Si(100)-(2×1):H, one H per surface dimer atom, reaction Si-H* + SiCl4 → Si-SiCl3* + HCl (ligand exchange on a hydrogen-ended surface), 1.18 nm² cell
functional: r²SCAN+rVV10
difference in zero-point energy between the transition state and the adsorbed state: -0.07 eV
ZPE contribution to the saddle-point energy relative to the separated reactants: -0.06 eV
ZPE contribution to the adsorption energy of the precursor state before reaction: 0.01 eV
change in zero-point energy from the separated reactants to the separated products: -0.05 eV